First-principles data

Within binary-encounter-Bethe (BEB) theory on Hartree-Fock orbitals with an ωB97M-V threshold, gaseous SCl3 (name: sulfur trichloride) (remark: not checked against measurements) is found to have an electron-impact TICS at 70 eV of 12.3 Å², an electron-impact TICS at 100 eV of 11.8 Å², an electron-impact TICS at 200 eV of 9.16 Å², an electron-impact TICS at 500 eV of 5.24 Å² and an electron-impact TICS at 1000 eV of 3.14 Å².
gaseous RhI (name: rhodium monoiodide) was studied in binary-encounter-Bethe (BEB) theory on Hartree-Fock orbitals with an ωB97M-V threshold (remark: not checked against measurements; its ionization threshold is unsure; Hartree-Fock's electronic state may differ from DFT's), where its electron-impact TICS at 70 eV equals 11.8 Å², its electron-impact TICS at 100 eV equals 11.0 Å², its electron-impact TICS at 200 eV equals 8.32 Å², its electron-impact TICS at 500 eV equals 4.79 Å² and its electron-impact TICS at 1000 eV equals 2.88 Å².